Q: What does r²SCAN give for Np2Se5 (P42/nmc)?
A: The d_NN(Se–Se) is 2.66 Å and the d_NN(Np–Se) is 2.96 Å.

Task: estimate the r²SCAN result for rhombohedral Ga6Zn12Au (R-3).
Answer: d_NN(Au–Zn) 2.56 Å and d_NN(Zn–Ga) 2.56 Å

Q: What does r2SCAN+rVV10 give for monoclinic InCmBr6 (C2)?
A: The d_NN(In–Br) is 2.69 Å and the d_NN(Cm–Br) is 2.86 Å.

Task: estimate the r²SCAN result for Cu6Au2Zn3 (P-1).
Answer: d_NN(Zn–Zn) 2.46 Å, d_NN(Cu–Cu) 2.48 Å and d_NN(Cu–Au) 2.58 Å